{"compound": "(010) wolframite NiWO4 surface", "method": "r2SCAN+U+rVV10", "specific surface energy [J/m²]": 1.01}
{"compound": "MgHg4Te5", "space_group": "I-4", "system": "(132) surface", "method": "r²SCAN", "specific surface energy [J/m²]": 0.19}